First-principles data

When a silicon interstitial defect in cubic boron arsenide (space group F$\bar{4}$3m) (neutral charge state) is calculated with r²SCAN (remark: its structure depends on the supercell's size), the on-site IFC of Si (softest axis) is 5.8 eV/Å², the intermediate principal value of the onsite force-constant tensor Φ$_{ii}$ of the silicon atom is 21.6 eV/Å² and the Si self-force constant along the stiffest principal axis is 32.8 eV/Å².